Relaxed structures from a DFT study of a Si vacancy near the interface of Si2N2O on Si(001)

They can include metastable forms and reference structures, such as a clean host or a free molecule. Learned potentials proposed many of the starting structures, and made any amorphous part.

A periodic cell (H8N50O25Si160, charge +1, net moment 1 μB), relaxed in r2SCAN:
243
Lattice="11.5491 0 0 0 11.5491 0 -0.0578 0.2343 28.0609" pbc="T T T"
O 7.36 7.526 0.088
N 11.371 0.193 0.227
Si 6.644 11.454 0.637
N 1.903 4.51 0.74
Si 9.528 3.942 0.797
Si 1.289 7.71 0.831
Si 1.429 0.08 0.929
Si 5.905 7.652 0.853
Si 9.734 0.081 0.992
Si 10.419 7.827 0.957
Si 3.028 3.173 1.114
Si 5.282 3.704 1.237
Si 1.772 5.755 2.006
Si 6.156 1.72 2.1
Si 9.6 5.906 2.095
Si 1.863 9.618 2.063
Si 5.959 9.658 2.081
Si 9.69 2.056 2.25
Si 5.715 5.774 2.253
Si 9.742 9.668 2.262
Si 2.231 1.618 2.748
Si 3.873 9.755 3.305
Si 3.702 5.892 3.429
Si 11.491 5.72 3.516
Si 7.696 5.877 3.518
Si 0.073 1.987 3.638
Si 7.768 9.627 3.567
Si 0.069 9.697 3.631
Si 7.829 1.968 3.653
Si 3.587 0.24 4.527
Si 3.795 7.856 4.793
Si 7.694 3.951 4.888
Si 7.689 7.742 4.946
Si 11.534 7.7 4.878
Si 7.679 11.572 4.923
Si 11.479 0.062 4.98
Si 11.477 3.901 4.966
Si 3.753 4.144 4.975
Si 5.595 0.181 6.038
Si 1.903 0.079 6.215
Si 5.736 3.937 6.195
Si 1.911 7.779 6.225
Si 5.699 7.795 6.21
Si 1.859 3.894 6.274
Si 9.562 3.907 6.307
Si 9.62 7.734 6.289
Si 9.558 11.58 6.327
Si 5.706 2.013 7.548
Si 5.654 9.793 7.493
Si 1.901 1.975 7.621
Si 9.567 1.98 7.646
Si 1.928 5.858 7.606
Si 5.704 5.87 7.596
Si 1.897 9.709 7.595
Si 9.594 5.819 7.661
Si 9.585 9.664 7.663
Si 7.588 9.74 8.926
Si 3.821 2.025 8.965
Si 7.619 2 8.958
Si 11.514 1.993 8.975
Si -0.005 5.797 8.975
Si 3.813 5.807 8.994
Si 7.638 5.819 8.977
Si -0.015 9.698 8.988
Si 3.811 9.725 8.966
Si 3.819 0.124 10.334
Si 7.625 0.105 10.344
Si 11.524 0.09 10.344
Si 0.003 7.734 10.297
Si 3.817 7.766 10.292
Si 7.601 7.786 10.273
Si -0.015 3.891 10.38
Si 3.799 3.898 10.399
Si 7.631 3.893 10.372
Si 9.58 7.74 11.576
Si 5.712 0.12 11.739
Si 9.585 0.098 11.68
Si 1.903 0.162 11.704
Si 9.589 3.889 11.727
Si 5.71 7.723 11.672
Si 1.913 7.759 11.669
Si 1.88 3.895 11.802
Si 5.718 3.876 11.771
Si 1.899 9.74 12.936
Si 9.605 9.655 12.914
Si 9.553 5.867 13.014
Si 5.684 9.672 12.961
Si 9.636 1.975 13.144
Si 5.734 5.816 13.09
Si 1.913 5.873 13.095
Si 1.88 1.993 13.246
Si 5.708 2.001 13.231
Si 7.655 9.537 14.188
Si 3.765 9.692 14.326
Si -0.013 9.821 14.257
Si 7.667 5.777 14.445
Si 11.476 5.998 14.359
Si 7.721 1.934 14.508
Si 3.842 5.801 14.496
Si 3.781 1.98 14.695
Si 11.501 2.037 14.667
Si 7.655 11.364 15.578
Si 7.592 7.744 15.72
Si 3.768 7.801 15.713
Si -0.03 7.997 15.653
Si -0.011 4.194 15.825
Si 7.811 3.888 15.885
Si 3.792 11.436 15.9
Si 11.432 11.49 15.924
Si 3.8 4 16.074
Si 9.55 8.217 16.901
Si 5.844 10.687 16.886
Si 1.847 7.867 17.083
Si 5.645 8.169 17.057
Si 5.891 3.667 17.22
Si 9.362 11.116 17.157
Si 9.73 4.42 17.304
Si 1.79 4.644 17.319
Si 1.821 11.105 17.259
O 9.288 1.004 17.991
N 1.686 6.301 18.027
N 1.898 9.446 17.986
N 9.099 9.588 18.043
N 6.085 2.19 18.252
H 10.074 3.341 18.254
O 5.318 7.263 18.428
O 1.484 3.506 18.482
Si 9.773 6.58 18.461
N 1.932 0.665 18.601
N 6.301 4.69 18.617
Si 6.16 0.492 18.718
N 8.265 7.155 19.092
Si 1.727 2.214 19.424
Si 5.5 5.974 19.424
Si 8.855 1.46 19.477
Si 6.641 3.259 19.498
Si 8.303 8.85 19.48
N 11.028 7.041 19.638
N 4.86 11.21 19.594
Si 3.32 0.348 19.706
Si 1.124 6.549 19.691
Si 1.668 9.453 19.699
N 7.505 0.475 19.867
H 7.918 6.673 19.917
O 6.818 9.383 19.938
N 3.372 2.056 19.968
N 8.244 3.018 19.952
N 4.109 5.131 20.005
O 0.092 9.65 20.054
N 2.122 7.905 20.345
O 10.133 1.179 20.435
N 2.534 10.638 20.615
Si 4.121 3.411 20.675
Si 10.849 8.39 20.723
Si 5.51 10.008 20.75
O 5.715 3.109 20.842
N 1.348 5.309 20.799
O 6.272 6.468 20.83
N 0.818 2.498 20.948
N 9.234 8.798 20.943
Si 3.007 5.47 21.258
N 4.74 8.584 21.453
Si 7.491 0.339 21.586
Si 10.848 2.084 21.583
Si 8.43 3.274 21.668
O 10.041 3.509 21.779
Si 1.352 3.902 21.818
Si 3.085 8.123 21.82
N 3.073 3.877 21.902
N 6.019 11.144 21.98
H 7.684 4.446 22.105
Si 5.922 7.435 22.12
O -0.035 8.137 22.187
Si 2.425 10.786 22.291
N 8.703 10.981 22.349
N 8.037 1.778 22.476
N 3.07 6.575 22.534
Si 8.694 9.296 22.489
N 7.196 8.442 22.767
O 1.078 11.443 22.843
O 3.613 11.712 22.798
N 2.574 9.257 22.983
Si 5.151 0.322 23.237
N 10.75 1.441 23.206
Si 9.144 0.734 23.394
N 5.155 2.036 23.42
H 6.015 2.565 23.409
N 0.813 4.271 23.467
N 5.399 6.35 23.478
H 6.841 8.73 23.681
Si 11.103 8.055 23.752
Si 0.799 1.099 23.891
O 7.941 5.979 23.916
N 9.762 9.141 23.917
N 2.167 2.147 24.003
Si 3.791 5.951 24.003
N 10.532 6.488 24.006
Si 3.84 2.584 24.331
N 3.492 4.302 24.505
Si 11.326 5.088 24.472
Si 2.192 9.354 24.641
Si 6.519 5.975 24.667
Si 1.873 3.703 24.756
N 0.896 8.181 24.831
N 5.504 11.35 24.817
Si 9.208 5.921 24.873
N 8.594 11.614 24.918
H 1.728 10.67 24.961
N 9.893 4.35 25.1
H 5.382 10.39 25.109
Si 9.255 10.066 25.283
O 6.494 4.541 25.419
N 3.246 6.792 25.411
O 0.554 0.722 25.453
O 6.439 7.205 25.746
O 3.472 9.315 25.722
N 0.775 5.463 25.9
Si 1.55 6.963 25.852
N 4.075 1.962 25.983
Si 5.45 0.96 26.078
O 8.108 9.233 26.098
N 6.889 1.968 26.185
O 8.897 6.692 26.27
O 10.451 10.495 26.314
Si 8.305 1.007 26.375
N 9.839 1.77 26.43
N 1.623 3.177 26.435
Si 9.8 3.465 26.545
Si 11.013 0.483 26.587
Si 7.71 7.756 26.592
Si 3.559 7.968 26.638
Si 6.855 3.615 26.728
Si 2.829 2.146 27.152
N 1.981 7.708 27.348
Si 0.892 4.417 27.367
N 8.381 3.902 27.462
O 5.499 11.642 27.472
H 9.922 8.221 27.625
O 2.342 0.664 27.707
O 5.654 4.016 27.719
N 10.846 4.063 27.785
O 4.699 8.009 27.754
N 8.218 11.779 27.975

A periodic cell (H8N50O25Si160, charge +1, net moment 1 μB), relaxed in r2SCAN:
243
Lattice="11.5491 0 0 0 11.5491 0 -0.0578 0.2343 28.0609" pbc="T T T"
O 6.056 3.095 0.096
O 7.362 7.407 0.094
N 11.318 0.248 0.184
N 3.488 3.36 0.363
Si 9.485 3.942 0.722
Si 6.524 11.453 0.712
Si 5.889 7.535 0.832
Si 1.372 0.371 0.905
Si 1.355 7.81 0.884
Si 9.681 0.129 0.977
Si 10.478 7.838 0.977
Si 2.066 4.09 1.112
Si 4.969 3.412 1.241
Si 1.918 9.845 2.016
Si 9.633 5.9 2.071
Si 5.991 9.555 2.061
Si 9.406 2.092 2.234
Si 5.613 5.607 2.17
Si 9.767 9.702 2.234
Si 1.917 6.037 2.348
Si 1.456 2.216 2.354
Si 5.476 1.51 2.629
Si 3.951 9.791 3.301
Si 7.661 5.812 3.443
Si 7.55 1.955 3.646
Si 11.477 5.827 3.588
Si 3.847 6.012 3.628
Si 7.81 9.619 3.554
Si 0.115 9.792 3.586
Si 11.23 2.104 3.742
Si 4.149 0.27 4.519
Si 7.689 3.943 4.896
Si 7.712 7.709 4.897
Si 0.003 7.817 4.897
Si 3.897 7.979 4.886
Si 7.811 11.565 4.933
Si 0.046 0.137 4.963
Si 11.442 4.009 5.04
Si 3.794 4.149 5.009
Si 2.13 0.244 6.051
Si 5.833 0.085 6.192
Si 5.766 3.942 6.238
Si 1.955 7.854 6.226
Si 9.691 0.063 6.333
Si 1.876 3.948 6.283
Si 5.795 7.829 6.268
Si 9.632 7.779 6.285
Si 9.539 3.969 6.355
Si 2.003 9.84 7.508
Si 1.979 2.024 7.602
Si 5.795 2.011 7.586
Si 1.958 5.919 7.603
Si 5.747 5.884 7.622
Si 5.793 9.759 7.623
Si 9.621 2.015 7.655
Si 9.606 5.881 7.688
Si 9.634 9.701 7.674
Si 0.077 9.755 8.938
Si 0.032 2.015 8.962
Si 3.884 2.046 8.969
Si 7.69 2.025 8.995
Si 0.029 5.833 8.974
Si 3.841 5.838 8.998
Si 7.67 5.858 9.016
Si 3.862 9.755 8.97
Si 7.695 9.757 9.018
Si 0.022 0.116 10.337
Si 3.864 0.148 10.343
Si 0.066 7.785 10.273
Si 3.848 7.794 10.298
Si 7.665 7.802 10.33
Si 7.685 0.139 10.389
Si 0.038 3.916 10.37
Si 3.846 3.922 10.399
Si 7.688 3.92 10.394
Si 9.654 7.76 11.59
Si 9.645 0.12 11.7
Si 1.944 0.177 11.707
Si 9.647 3.905 11.735
Si 5.743 7.75 11.682
Si 1.951 7.776 11.677
Si 5.751 0.144 11.754
Si 1.925 3.91 11.802
Si 5.761 3.897 11.777
Si 9.645 9.672 12.927
Si 1.929 9.755 12.942
Si 9.612 5.881 13.019
Si 5.712 9.693 12.972
Si 5.77 5.835 13.093
Si 1.95 5.885 13.098
Si 1.914 2.006 13.249
Si 5.741 2.022 13.241
Si 9.682 1.993 13.157
Si 7.684 9.546 14.19
Si 3.793 9.701 14.333
Si 0.019 9.828 14.268
Si 7.707 5.786 14.439
Si 11.518 5.999 14.371
Si 7.756 1.942 14.511
Si 3.877 5.808 14.497
Si -0.012 2.043 14.677
Si 3.811 1.989 14.7
Si 7.673 11.369 15.582
Si 7.611 7.749 15.717
Si 3.791 7.805 15.715
Si -0.011 7.999 15.657
Si 0.015 4.194 15.832
Si 7.835 3.895 15.885
Si 3.811 11.442 15.906
Si 11.449 11.494 15.931
Si 3.825 4.007 16.075
Si 9.563 8.216 16.903
Si 5.86 10.683 16.888
Si 1.863 7.863 17.076
Si 5.664 8.164 17.063
Si 5.911 3.666 17.221
Si 9.373 11.109 17.163
Si 9.749 4.416 17.305
Si 1.812 4.638 17.317
Si 1.834 11.096 17.254
O 9.29 0.995 17.997
N 1.696 6.298 18.017
N 1.907 9.439 17.98
N 9.104 9.582 18.049
N 6.094 2.183 18.252
H 10.084 3.336 18.257
O 5.336 7.257 18.436
O 1.509 3.491 18.473
Si 9.772 6.573 18.456
N 1.935 0.643 18.602
N 6.321 4.684 18.623
Si 6.16 0.482 18.723
N 8.262 7.143 19.091
Si 1.734 2.192 19.41
Si 5.509 5.962 19.429
Si 8.853 1.437 19.484
Si 6.651 3.25 19.499
Si 8.304 8.838 19.483
N 11.026 7.04 19.629
N 4.865 11.19 19.603
Si 3.324 0.326 19.707
Si 1.121 6.548 19.671
Si 1.663 9.444 19.689
N 7.499 0.458 19.873
H 7.922 6.661 19.919
N 3.379 2.033 19.958
N 8.252 2.997 19.956
N 4.108 5.116 19.981
O 6.821 9.362 19.957
O 0.089 9.642 20.05
N 2.119 7.897 20.333
O 10.126 1.141 20.442
N 2.533 10.616 20.612
Si 4.122 3.395 20.653
Si 10.846 8.382 20.722
O 5.715 3.104 20.837
N 1.339 5.3 20.766
Si 5.509 9.985 20.761
N 0.807 2.474 20.923
O 6.256 6.438 20.858
N 9.23 8.781 20.945
Si 2.999 5.454 21.227
N 4.743 8.563 21.47
Si 7.485 0.317 21.59
Si 10.849 2.047 21.581
Si 8.437 3.251 21.67
O 10.049 3.476 21.78
Si 1.335 3.891 21.769
Si 3.081 8.109 21.808
N 3.053 3.859 21.861
N 6.022 11.109 22.002
H 7.696 4.429 22.094
Si 5.911 7.397 22.157
O -0.043 8.132 22.189
Si 2.414 10.754 22.286
N 8.698 10.954 22.341
N 8.035 1.755 22.48
N 3.058 6.557 22.505
Si 8.678 9.268 22.491
N 7.221 8.351 22.806
O 1.067 11.408 22.84
O 3.607 11.674 22.784
N 2.555 9.226 22.981
Si 5.135 0.29 23.245
N 10.747 1.406 23.208
Si 9.134 0.701 23.397
N 5.155 2.008 23.377
H 6.034 2.507 23.371
N 0.794 4.263 23.42
N 5.36 6.343 23.539
Si 11.052 8.019 23.742
H 6.926 8.558 23.761
Si 0.802 1.07 23.885
N 2.183 2.111 23.948
N 10.423 6.452 23.912
N 9.729 9.113 23.924
Si 3.74 5.949 23.988
O 7.795 5.691 24.052
Si 3.857 2.594 24.283
N 3.467 4.295 24.424
Si 11.284 5.086 24.401
Si 2.148 9.325 24.631
Si 1.87 3.662 24.652
Si 6.398 5.94 24.804
N 0.839 8.167 24.83
Si 9.154 5.845 24.856
N 5.422 11.349 24.854
N 8.543 11.553 24.904
N 9.89 4.292 25.029
H 1.698 10.644 24.958
H 5.215 10.408 25.166
Si 9.247 10.038 25.289
N 3.175 6.756 25.413
O 0.568 0.741 25.461
O 6.459 7.291 25.717
O 3.423 9.278 25.721
O 6.163 4.658 25.796
N 0.617 5.534 25.864
Si 1.481 6.965 25.873
N 6.892 1.976 26.037
N 4.121 2.091 25.961
Si 5.427 1.008 26.067
O 8.909 6.68 26.229
O 8.153 9.231 26.195
Si 8.245 0.977 26.341
N 1.627 3.253 26.333
O 10.458 10.495 26.285
N 9.779 1.729 26.358
Si 9.75 3.419 26.467
Si 10.983 0.489 26.552
Si 7.738 7.739 26.607
Si 3.527 7.928 26.635
Si 6.823 3.529 26.802
Si 2.939 2.452 27.138
Si 0.77 4.428 27.237
N 8.369 3.936 27.365
N 1.964 7.674 27.382
O 5.426 0.236 27.518
H 10.021 8.189 27.624
N 10.782 3.964 27.72
O 4.699 7.969 27.72
O 2.403 1.046 27.813
N 8.101 0.322 28.016

A periodic cell (H8N50O25Si160, charge +2), relaxed in r2SCAN:
243
Lattice="11.5491 0 0 0 11.5491 0 -0.0578 0.2343 28.0609" pbc="T T T"
O 7.345 7.586 0.08
N 11.266 0.191 0.183
O 5.891 3.085 0.16
Si 6.692 11.007 0.385
N 1.836 4.605 0.671
Si 1.331 0.091 0.849
Si 9.474 3.947 0.808
Si 5.879 7.623 0.821
Si 1.261 7.735 0.819
Si 9.673 0.083 0.974
Si 10.401 7.833 0.957
Si 2.855 3.213 1.051
Si 5.081 3.591 1.492
Si 1.778 5.802 1.988
Si 1.835 9.651 1.982
Si 9.608 5.913 2.104
Si 5.95 9.621 2.145
Si 9.357 2.051 2.243
Si 5.708 5.755 2.227
Si 9.747 9.686 2.263
Si 1.844 1.661 2.524
Si 3.827 9.865 3.236
Si 3.734 5.944 3.435
Si 5.12 2.242 3.451
Si 11.517 5.747 3.509
Si 7.703 5.873 3.513
Si 11.348 2.022 3.61
Si 7.803 9.643 3.598
Si 0.099 9.737 3.614
Si 7.505 2.008 3.766
Si 3.44 0.56 4.008
Si 4.043 4.002 4.793
Si 3.838 7.936 4.755
Si 0.021 3.917 4.948
Si 0.035 7.737 4.863
Si 0.019 0.11 4.962
Si 7.792 4.003 4.973
Si 7.725 7.745 4.953
Si 7.776 11.586 4.971
Si 2.096 0.227 6.097
Si 2.058 3.904 6.138
Si 1.974 7.828 6.2
Si 5.744 7.822 6.215
Si 9.69 3.961 6.331
Si 5.851 4.087 6.283
Si 9.677 7.758 6.283
Si 9.689 0.055 6.366
Si 6.022 0.119 6.478
Si 2.022 5.845 7.515
Si 2.018 9.804 7.499
Si 1.997 2.055 7.573
Si 5.775 2.132 7.617
Si 9.648 2.023 7.654
Si 5.792 5.943 7.673
Si 9.671 5.864 7.683
Si 5.757 9.704 7.657
Si 9.666 9.679 7.674
Si 0.109 5.828 8.935
Si 0.108 9.752 8.943
Si 0.063 2.028 8.958
Si 7.727 2.029 9.005
Si 3.87 2.063 8.992
Si 3.852 5.849 8.992
Si 7.727 5.876 9.019
Si 7.731 9.737 9.026
Si 3.844 9.75 9.007
Si 0.044 0.123 10.326
Si 3.87 0.157 10.35
Si 0.1 7.768 10.257
Si 3.845 7.782 10.312
Si 7.688 0.133 10.382
Si 0.056 3.93 10.36
Si 3.846 3.944 10.408
Si 7.693 3.941 10.398
Si 7.7 7.792 10.355
Si 9.699 7.771 11.59
Si 9.665 0.122 11.691
Si 1.952 0.186 11.716
Si 9.666 3.909 11.726
Si 5.754 7.746 11.68
Si 1.959 7.784 11.691
Si 5.76 0.145 11.756
Si 1.929 3.92 11.809
Si 5.765 3.901 11.778
Si 9.666 9.677 12.926
Si 1.934 9.764 12.948
Si 9.612 5.885 13.017
Si 5.718 9.691 12.967
Si 9.687 1.999 13.149
Si 5.774 5.839 13.096
Si 1.949 5.892 13.104
Si 5.747 2.025 13.24
Si 1.917 2.015 13.252
Si 7.696 9.544 14.177
Si 3.801 9.707 14.333
Si 0.029 9.842 14.276
Si 7.71 5.788 14.44
Si -0.03 6.003 14.374
Si 7.762 1.945 14.507
Si 3.877 5.815 14.498
Si -0.009 2.049 14.677
Si 3.814 1.991 14.699
Si 7.674 11.367 15.567
Si 3.788 7.811 15.717
Si 7.609 7.754 15.713
Si -0.012 8.006 15.658
Si 0.012 4.197 15.834
Si 7.832 3.895 15.886
Si 3.808 11.446 15.906
Si 11.449 11.505 15.936
Si 3.82 4.013 16.067
Si 9.56 8.223 16.895
Si 5.86 10.682 16.874
Si 1.863 7.869 17.083
Si 5.66 8.165 17.063
Si 5.898 3.673 17.215
Si 9.367 11.115 17.153
Si 9.745 4.418 17.305
Si 1.812 4.645 17.319
Si 1.831 11.105 17.26
O 9.273 1.008 17.975
N 1.702 6.302 18.021
N 1.902 9.446 17.986
N 9.099 9.589 18.041
N 6.067 2.188 18.244
H 10.091 3.345 18.261
Si 9.767 6.576 18.446
O 5.328 7.264 18.44
O 1.511 3.504 18.48
N 1.933 0.658 18.604
N 6.296 4.687 18.621
Si 6.147 0.485 18.702
N 8.255 7.146 19.077
Si 1.73 2.207 19.419
Si 5.495 5.967 19.433
Si 8.838 1.454 19.46
Si 6.625 3.251 19.494
Si 8.295 8.842 19.469
N 11.026 7.039 19.615
N 4.855 11.189 19.581
Si 3.32 0.337 19.703
Si 1.121 6.548 19.676
Si 1.666 9.447 19.697
N 7.487 0.468 19.848
N 8.231 3.011 19.934
H 7.912 6.663 19.904
N 3.369 2.04 19.979
N 4.097 5.122 20
O 6.815 9.367 19.957
O 0.093 9.64 20.071
N 2.123 7.897 20.337
O 10.119 1.169 20.413
N 2.539 10.627 20.615
Si 4.108 3.405 20.671
Si 10.84 8.373 20.714
Si 5.494 9.985 20.748
O 5.703 3.102 20.845
N 1.335 5.309 20.785
N 0.804 2.498 20.933
O 6.249 6.437 20.862
N 9.225 8.78 20.928
Si 2.993 5.463 21.248
N 4.74 8.563 21.484
Si 7.462 0.329 21.56
Si 10.834 2.079 21.553
Si 8.418 3.27 21.646
O 10.028 3.502 21.761
Si 1.326 3.908 21.8
Si 3.075 8.112 21.816
N 3.049 3.87 21.894
N 5.995 11.131 21.978
H 7.675 4.444 22.081
Si 5.905 7.385 22.169
O 11.485 8.078 22.178
Si 2.402 10.769 22.285
N 8.671 10.958 22.312
N 8.015 1.768 22.446
N 3.056 6.565 22.527
Si 8.667 9.27 22.465
N 7.222 8.339 22.809
O 1.05 11.427 22.823
O 3.586 11.677 22.835
N 2.527 9.237 22.968
Si 5.13 0.3 23.238
N 10.723 1.428 23.173
Si 9.125 0.718 23.339
H 5.963 2.572 23.295
N 5.134 2.015 23.434
N 0.774 4.29 23.455
N 5.358 6.305 23.557
Si 11.04 8.007 23.732
H 6.934 8.556 23.764
Si 0.76 1.082 23.863
N 9.735 9.131 23.886
N 2.13 2.128 23.979
Si 3.732 5.939 24.007
N 10.402 6.453 23.974
O 7.777 5.654 24.113
Si 3.802 2.582 24.306
N 3.436 4.288 24.488
Si 11.273 5.093 24.465
Si 2.126 9.331 24.616
Si 1.824 3.674 24.711
Si 6.372 5.905 24.849
N 0.837 8.148 24.804
N 5.471 11.334 24.832
Si 9.134 5.844 24.91
N 8.564 11.596 24.86
H 1.64 10.634 24.961
N 9.887 4.31 25.123
H 5.234 10.395 25.126
Si 9.234 10.055 25.235
O 0.494 0.734 25.428
N 3.187 6.77 25.425
O 3.429 9.306 25.68
O 6.411 7.267 25.754
O 6.144 4.647 25.882
N 0.652 5.52 25.921
Si 1.49 6.97 25.86
Si 5.399 0.988 26.04
N 4.025 1.982 25.976
N 6.851 1.972 26.125
O 8.084 9.254 26.081
Si 8.252 1.005 26.27
O 8.869 6.7 26.27
O 10.42 10.48 26.268
N 9.765 1.754 26.415
N 1.543 3.211 26.391
Si 10.946 0.473 26.547
Si 9.755 3.443 26.563
Si 7.702 7.778 26.582
Si 3.51 7.976 26.623
Si 6.774 3.523 26.918
Si 2.741 2.165 27.112
Si 0.809 4.454 27.334
N 1.936 7.75 27.332
N 8.342 3.914 27.467
O 5.437 11.661 27.475
O 2.253 0.67 27.626
H 9.88 8.258 27.636
O 4.661 8.045 27.744
N 10.8 4.002 27.818
N 8.165 11.706 27.89

A periodic cell (H8N50O25Si160, charge +2), relaxed in r2SCAN:
243
Lattice="11.5491 0 0 0 11.5491 0 -0.0578 0.2343 28.0609" pbc="T T T"
O 7.36 7.542 0.086
N 11.363 0.186 0.222
Si 6.66 11.425 0.611
N 1.914 4.492 0.744
Si 9.523 3.951 0.79
Si 1.294 7.697 0.826
Si 5.904 7.669 0.838
Si 1.421 0.069 0.919
Si 9.732 0.054 0.977
Si 10.424 7.818 0.95
Si 3.022 3.144 1.111
Si 5.287 3.737 1.207
Si 6.418 1.837 1.976
Si 1.777 5.744 2.007
Si 9.6 5.905 2.095
Si 1.857 9.61 2.056
Si 5.946 9.667 2.094
Si 9.658 2.042 2.224
Si 5.709 5.8 2.255
Si 9.746 9.654 2.26
Si 2.206 1.603 2.736
Si 3.857 9.754 3.311
Si 3.699 5.893 3.437
Si 11.493 5.717 3.515
Si 7.696 5.88 3.513
Si 7.77 9.615 3.56
Si 0.071 9.69 3.631
Si 0.043 1.981 3.656
Si 7.827 1.974 3.741
Si 3.574 0.235 4.533
Si 3.794 7.856 4.8
Si 7.697 3.983 4.92
Si 11.535 7.696 4.881
Si 7.675 11.531 4.944
Si 11.474 0.05 4.986
Si 11.48 3.904 4.972
Si 3.763 4.138 4.976
Si 7.685 7.739 4.952
Si 5.588 0.184 6.054
Si 1.894 0.087 6.232
Si 5.73 3.948 6.215
Si 1.909 7.779 6.23
Si 5.697 7.798 6.215
Si 1.866 3.898 6.277
Si 9.572 3.916 6.325
Si 9.621 7.734 6.292
Si 9.56 11.579 6.343
Si 5.653 9.792 7.505
Si 1.899 1.984 7.631
Si 5.703 2.019 7.56
Si 1.927 5.862 7.615
Si 5.703 5.881 7.611
Si 1.897 9.709 7.601
Si 9.564 1.984 7.656
Si 9.596 5.827 7.674
Si 9.583 9.659 7.673
Si 7.588 9.742 8.937
Si 3.818 2.028 8.976
Si 7.618 2.001 8.968
Si 11.512 1.997 8.985
Si -0.003 5.801 8.985
Si 3.81 5.811 9.003
Si 7.638 5.822 8.987
Si -0.015 9.701 8.995
Si 3.808 9.727 8.975
Si 3.818 0.125 10.342
Si 0.005 7.739 10.305
Si 3.815 7.77 10.302
Si 7.6 7.789 10.282
Si 7.625 0.107 10.353
Si 11.524 0.092 10.35
Si -0.017 3.894 10.388
Si 3.799 3.902 10.407
Si 7.63 3.896 10.38
Si 9.58 7.741 11.583
Si 5.712 0.123 11.746
Si 9.585 0.101 11.687
Si 1.901 0.166 11.71
Si 9.588 3.89 11.734
Si 5.71 7.724 11.68
Si 1.912 7.762 11.678
Si 1.88 3.897 11.808
Si 5.718 3.878 11.778
Si 1.898 9.743 12.94
Si 9.605 9.658 12.919
Si 9.552 5.869 13.018
Si 5.684 9.675 12.967
Si 9.636 1.978 13.15
Si 5.734 5.817 13.096
Si 1.914 5.874 13.099
Si 5.707 2.003 13.237
Si 1.88 1.995 13.252
Si 7.654 9.536 14.193
Si 3.763 9.694 14.329
Si -0.012 9.824 14.261
Si 7.667 5.776 14.449
Si 11.476 5.998 14.362
Si 7.721 1.935 14.511
Si 3.841 5.801 14.5
Si 3.78 1.982 14.699
Si 11.501 2.039 14.671
Si 7.654 11.365 15.579
Si 7.59 7.743 15.723
Si 3.768 7.802 15.713
Si -0.03 7.997 15.654
Si -0.01 4.195 15.826
Si 7.812 3.888 15.888
Si 3.792 11.438 15.901
Si 11.432 11.493 15.925
Si 3.8 4 16.076
Si 9.551 8.219 16.9
Si 5.842 10.686 16.886
Si 1.847 7.867 17.085
Si 5.643 8.169 17.058
Si 5.89 3.667 17.221
Si 9.363 11.117 17.159
Si 9.73 4.419 17.305
Si 1.791 4.644 17.319
Si 1.819 11.104 17.261
O 9.287 1.007 17.988
N 1.688 6.302 18.025
N 1.897 9.445 17.984
N 9.099 9.588 18.04
N 6.084 2.19 18.251
H 10.078 3.34 18.253
O 5.315 7.264 18.427
O 1.483 3.505 18.48
Si 9.773 6.578 18.458
N 1.932 0.664 18.6
N 6.301 4.69 18.616
Si 6.161 0.494 18.717
N 8.264 7.154 19.085
Si 1.727 2.213 19.421
Si 5.499 5.974 19.422
Si 8.855 1.462 19.474
Si 6.641 3.26 19.498
Si 8.301 8.849 19.477
N 11.028 7.039 19.633
N 4.861 11.21 19.59
Si 3.321 0.348 19.703
Si 1.125 6.548 19.689
Si 1.668 9.453 19.699
N 7.506 0.476 19.863
H 7.915 6.67 19.908
O 6.817 9.382 19.933
N 3.372 2.056 19.965
N 8.245 3.021 19.95
N 4.109 5.131 20.003
O 0.092 9.649 20.054
N 2.122 7.904 20.343
O 10.133 1.18 20.431
N 2.537 10.638 20.614
Si 4.121 3.411 20.671
Si 10.849 8.387 20.72
Si 5.51 10.007 20.745
O 5.714 3.108 20.843
N 1.349 5.308 20.798
O 6.273 6.469 20.828
N 0.82 2.497 20.947
N 9.234 8.793 20.939
Si 3.008 5.469 21.256
N 4.738 8.585 21.451
Si 7.491 0.339 21.581
Si 10.849 2.085 21.577
Si 8.432 3.276 21.666
O 10.043 3.51 21.778
Si 1.352 3.902 21.814
Si 3.084 8.122 21.818
N 3.074 3.876 21.903
N 6.02 11.142 21.978
H 7.685 4.446 22.108
Si 5.921 7.437 22.113
O -0.035 8.129 22.183
Si 2.426 10.784 22.289
N 8.704 10.979 22.342
N 8.038 1.777 22.471
N 3.068 6.574 22.533
Si 8.694 9.293 22.481
N 7.192 8.448 22.762
O 1.079 11.441 22.841
O 3.615 11.705 22.806
N 2.57 9.255 22.98
Si 5.155 0.315 23.237
N 10.751 1.442 23.202
Si 9.148 0.733 23.382
N 5.164 2.027 23.429
H 6.014 2.568 23.372
N 0.814 4.269 23.468
N 5.399 6.352 23.473
Si 11.104 8.051 23.747
H 6.819 8.768 23.657
Si 0.799 1.099 23.884
O 7.946 5.994 23.914
N 9.764 9.137 23.911
N 2.17 2.144 24.002
Si 3.792 5.95 23.998
N 10.535 6.485 24.01
Si 3.842 2.583 24.321
N 3.495 4.3 24.506
Si 11.326 5.083 24.472
Si 2.187 9.354 24.636
Si 6.521 5.978 24.656
Si 1.876 3.699 24.751
N 0.895 8.178 24.831
N 5.507 11.34 24.822
Si 9.209 5.924 24.874
N 8.598 11.611 24.909
H 1.719 10.667 24.962
N 9.89 4.349 25.104
H 5.352 10.384 25.115
Si 9.256 10.06 25.272
O 0.551 0.726 25.45
O 6.506 4.534 25.395
N 3.246 6.788 25.41
O 3.468 9.316 25.717
Si 1.55 6.959 25.848
O 6.434 7.191 25.755
N 0.774 5.46 25.905
N 4.072 1.958 25.979
Si 5.445 0.957 26.07
O 8.106 9.231 26.089
N 6.886 1.963 26.194
O 8.896 6.689 26.276
O 10.448 10.491 26.31
Si 8.304 1 26.357
N 9.834 1.767 26.438
N 1.621 3.171 26.433
Si 9.799 3.462 26.545
Si 11.009 0.478 26.577
Si 7.709 7.755 26.585
Si 3.557 7.968 26.629
Si 6.852 3.619 26.707
Si 2.822 2.133 27.137
N 1.983 7.703 27.347
Si 0.894 4.413 27.363
N 8.373 3.9 27.464
O 5.485 11.653 27.483
H 9.923 8.222 27.622
O 2.336 0.653 27.699
O 5.638 4.036 27.686
N 10.845 4.059 27.79
O 4.694 8.023 27.751
N 8.221 11.745 27.955
